Crystal & Space group & Case & Theory & Remark & Vertical photoionization energy for electron emission from charge state -2 [eV] \\
\hline
ordered Hf$_{0.5}$Zr$_{0.5}$O$_2$ & Pc & (V$_\text{O}$–Y$_\text{Zr}$) defect complex, O site, 1 Hf + 2 Zr neighbours at a mean 2.11 Å, net moment 0 μB at charge -1 and 1 μB at charge -2, metastable form at charge -1 & DD-r²SCAN & one charge is never the lowest (negative U); the pair isn't bound at some charges; such values missed their lab check & 1.55 \\